Computed values

When ordered In0.75Al0.125Ga0.125Te0.875S0.125 (Cm) is calculated with PBE, the length of lattice vector c is 6.927 angstrom, the β angle of the conventional unit cell is 90.09 deg, the Ga–neighbour distance averaged over the 4 closest atoms is 2.688 angstrom and the Al–neighbour distance averaged over the 4 closest atoms is 2.669 angstrom. We ran PBEsol on a neutral vacant N site in C1 N1 Ta2 W2 (P2/m) (24-atom host supercell) and found that its mean radial shift ⟨Δr⟩ of the defect's first neighbours (negative if inward) is -0.019 angstrom and its max. displacement of host atoms is 0.045 angstrom. We ran PBE on ordered Zr0.5Ti0.5Si (Pmn2_1) and found that its unit cell dimension a is 3.727 angstrom, its lattice constant b is 6.771 angstrom and its length of lattice vector c is 5.184 angstrom. When TiAg3 (Pm-3m) is calculated with LDA, the net magnetic moment μ is 0.50 μ_B/atom.